With HISS, we obtain for CTe2 (Pa-3) a calculated energy band gap of 1.87 eV. Calculations on CaBF5 (Pmn21) with DFT-PBEsol (remark: doubtful) yield a hole effective mass (harmonic mean over directions) of 5.442 m_e. Calculations on CdGeI4 (C2/m) (pressure: 8 GPa) with DFT-HSE06 yield a calculated direct band gap of 2.468 eV. With DFT-HSE06, we obtain for BeHg3S4 (P-43m) (pressure: 2 GPa) an optical absorption threshold at 10 per micron of 3.022 eV, a reflectivity R(λ = 589 nm) of 19.96 %, a refractive index at 589 nm of 2.591, a refractive index at 193 nm of 2.525 and an extinction coefficient at 193 nm of 1.055. Calculations on Zr2ScRu3 (Immm) with MACE-MPA-0 (machine-learned potential) yield a cell volume per atom of 17.6 Å³ per atom. Calculations on Zn2Si2P3Bi (C2) with DFT-r2SCAN (remark: doubtful) yield a CBM effective mass of 0.31 m_e. With PET-OMat-S (machine-learned potential), we obtain for WFeB2 (Pnma) a cell volume per atom of 9.2 Å³ per atom. Calculations on Co9AgCu2 (P-1) ((001) plane strained biaxially by -1.5%, remaining dimensions unchanged) with DFT-PBEsol yield a mean nearest-neighbor separation of 2.410 angstrom, a min. Ag–1NN distance of 2.502 angstrom and a maximum first-shell Ag–neighbour separation r_max of 2.556 angstrom. With SevenNet-0 (machine-learned potential), we obtain for YbPd2Pt (P4/mmm) (-0.8% biaxial strain in the (001) plane) a cell volume per atom of 16.9 Å³ per atom. With r2SCAN-L, we obtain for Sr2ZnO2I2 (C2/m) (remark: doubtful) a hole effective mass (harmonic mean over directions) of 1.593 m_e. With DFT-r2SCAN, we obtain for Pb2Cd3Se3Te2 (R3m) a formation energy from the elements of -0.52 eV/atom. Calculations on Al2CsAgO4 (P-6m2) with DFT-r2SCAN yield a D_calc of 5.685 g cm⁻³, a mean nearest-neighbor separation of 2.075 angstrom, a lattice parameter a of 3.030 angstrom, a c of 13.18 angstrom and a Cs-site bond length averaged over the 2 nearest neighbours of 2.629 angstrom. Calculations on Ta2NbW5 (Cmmm) with PET-MAD-S 1.6 (machine-learned potential) yield a formation energy from the elements of -0.06 eV/atom. Calculations on SnCdSeTe (P63mc) with r2SCANh yield a calculated direct band gap of 0.971 eV. Calculations on ZrSn3S5Te3 (P3m1) with mBEEF (remark: doubtful: it includes the strain energy of another functional's geometry) yield a formation energy from the elements of -0.50 eV/atom. Calculations on C18H10Cl2N2O4 (P21/c) with SCAN+rVV10 yield a formation energy from the elements of -0.22 eV/atom. Calculations on Hf2MnIr2NiAl2 (P-4m2) with DFT-PBEsol yield a cell volume per atom of 14.5 Å³ per atom. With PBEsol+DMFT, we obtain for Ni6Se (R-3m) a largest screened d-shell local moment in the paramagnetic phase of 0.300 μ_B, a largest unscreened (instantaneous) d-shell local moment of 1.026 μ_B and a quasi-particle mass in units of the bare band mass of 2.014. Calculations on ScPd2Li (Fm-3m) with AM05 yield a reflectivity R(λ = 589 nm) of 50.82 %, a refractive index at 589 nm of 2.234, an extinction coefficient at 589 nm of 2.777, a refractive index at 193 nm of 0.956 and an extinction coefficient at 193 nm of 2.112. With DFT-r2SCAN, we obtain for TiAgSi2 (P4/nmm) a cell volume per atom of 15.2 Å³ per atom. With DFT-HSE06, we obtain for CoIr5Si3 (I-4m2) (remark: doubtful) a spin polarisation of the electronic states near the Fermi level of 3.09 % and a largest on-site spin moment of 1.695 μ_B. With PET-OMat-S (machine-learned potential), we obtain for hexagonal FeGe (P6/mmm) a G_VRH of 78.23 GPa, a Young's modulus E in the Hill approximation of 197.1 GPa, a C11 of 270.4 GPa, a C12 of 126.2 GPa, a C13 of 50.67 GPa and a C33 of 247.8 GPa. Calculations on Ca4Ir4Si3Ge (R3) with v2-sregTM yield a density of states within about 0.4 eV of the Fermi energy of 0.568 states/eV per atom. With SevenNet-l3i5 (machine-learned potential), we obtain for SrPtTeO6 (P312) a cell volume per atom of 14.7 Å³ per atom.